First-principles data

Q: What does r2SCAN meta-GGA give for the (110) surface of TlAgMgHgS4 in I-4?
A: The E_surf is 0.40 J m⁻².

Task: estimate the r2SCAN meta-GGA result for YNi₄Ge in P6̄m2, No. 187.
Answer: compression modulus 159 GPa

Task: estimate the r2SCAN+rVV10 result for MgInAlS₄ in Pnma, No. 62.
Answer: theoretical density 3.34 g/cm^3, energy relative to competing phases -6 meV/atom and cohesive energy of the solid 4.16 eV per atom

Task: estimate the r2SCAN+U result for NaPbVO5 in C2/c.
Answer: formation energy from the elements -1.87 eV per atom

Q: What does r2SCAN+rVV10 give for a (120) slab of Cd₃ZnTe₂Se₂ in Pmn2₁, No. 31?
A: The E_surf is 0.37 J m⁻².

Q: What does DFT (PBEsol) give for Co₂₁Ge₂C₆ in Fm3̄m, No. 225?
A: The modulus of elasticity in shear is 116 GPa and the elastic modulus (E) is 308 GPa.

Q: What does the study of a defect (r2SCAN, against HSE06's band edges, with one trapped carrier's self-interaction removed) give for N on the O site (N_O) in Ca₅O₄S in R3̄m, No. 166?
A: The mid-gap defect formation energy in the most favourable chemical-potential limit is -0.25 eV.

Q: What does HSE06 hybrid DFT give for hermannroseite (CaCu(PO₄)(OH))?
A: The calculated smallest direct gap is 4.03 eV.